First-principles data

| formula | symmetry | theory | mean electron mass [electron masses] |
|---|---|---|---|
| CuScSnS4 | Imma, orthorhombic | r²SCAN | 0.21 |